{"formula": "CHf2N", "sg": "R3m, rhombohedral", "case": "neutral carbon monovacancy, cell size N_atoms = 28", "xc": "DFT-HSE06", "density of states within about 0.4 eV of the Fermi level [states/eV per atom]": 0.320}
{"formula": "B2 AlNi", "xc": "DFT-HSE06", "density of states within about 0.4 eV of the Fermi level [states/eV per atom]": 0.305}
{"formula": "MoO8W2", "sg": "Amm2, orthorhombic", "xc": "DFT-r2SCAN", "density of states within about 0.4 eV of the Fermi level [states/eV per atom]": 0.281}
{"formula": "C3Hf7N5Zr", "sg": "P3m1, trigonal", "case": "oxygen on the nitrogen site (site 1 of 5), 5% O-doped", "xc": "MS-B86bl", "density of states within about 0.4 eV of the Fermi level [states/eV per atom]": 0.252}
{"formula": "6R-S2Ta", "case": "niobium on the tantalum site (site 2 of 2), 12.5% Nb-doped", "xc": "optB88-vdW", "remark": "doubtful: the cells may differ in a second way, such as a distortion that only some of them made, so their differences needn't come from the stated change", "density of states within about 0.4 eV of the Fermi level [states/eV per atom]": 0.517}
{"formula": "Ti4Rh5Cu", "sg": "P4/mmm", "xc": "BEEF-vdW", "density of states within about 0.4 eV of the Fermi level [states/eV per atom]": 0.917}
{"formula": "CaLa2Te3", "sg": "P-3m1, trigonal", "xc": "WC", "density of states within about 0.4 eV of the Fermi level [states/eV per atom]": 0.475}
{"formula": "Mn2Ge", "sg": "P63/mmc", "case": "Ag substituting for Mn (11-fold site), 4.17% Ag", "xc": "DFT-PBEsol", "density of states within about 0.4 eV of the Fermi level [states/eV per atom]": 0.909, "spin polarisation near the Fermi level [%]": -11.84, "net spin moment of the cell [μB]": 46.51, "largest spin moment on one atom [μB]": 2.229}
{"formula": "Fe11Si5", "sg": "Pm-3m", "case": "In substituting for Fe (next to 3 Fe and 5 Si), 9.09% In", "xc": "MS-B86bl", "density of states within about 0.4 eV of the Fermi level [states/eV per atom]": 0.644, "spin polarisation near the Fermi level [%]": -7.61, "net spin moment of the cell [μB]": 17.74, "largest spin moment on one atom [μB]": 2.651}
{"formula": "CdSn3Te4", "sg": "P4/mmm, tetragonal", "case": "copper on the tin site (site 1 of 2), 1 of 12 replaced", "xc": "HISS", "density of states within about 0.4 eV of the Fermi level [states/eV per atom]": 0.194}
{"formula": "Heusler AlNbRu2", "case": "calcium on the niobium site, 1 of 8 replaced", "xc": "r2SCAN+SOC", "density of states within about 0.4 eV of the Fermi level [states/eV per atom]": 0.478}
{"formula": "MoSb4V", "sg": "Cm, monoclinic", "case": "niobium on the molybdenum site, 1 of 6 replaced", "xc": "DFT-PBEsol", "density of states within about 0.4 eV of the Fermi level [states/eV per atom]": 0.497}
{"formula": "N5NbZr4", "sg": "R-3m, rhombohedral", "case": "neutral carbon interstitial defect, cell size N_atoms = 30", "xc": "mBEEF", "density of states within about 0.4 eV of the Fermi level [states/eV per atom]": 0.293}
{"formula": "Pd3AgCu2", "sg": "P4/mmm", "xc": "optB86b-vdW", "density of states within about 0.4 eV of the Fermi level [states/eV per atom]": 1.054}
{"formula": "PPt5Ti", "sg": "P4/mmm, tetragonal", "case": "neutral titanium on the phosphorus site, cell size N_atoms = 28", "xc": "HISS", "density of states within about 0.4 eV of the Fermi level [states/eV per atom]": 0.367}
{"formula": "ordered Sc2AgZn0.5Cd0.5", "sg": "C2/m, monoclinic", "xc": "DFT-r2SCAN", "density of states within about 0.4 eV of the Fermi level [states/eV per atom]": 0.817, "energy of mixing from Sc2AgZn and Sc2AgCd in the Pmma structure [meV/atom]": 8.528}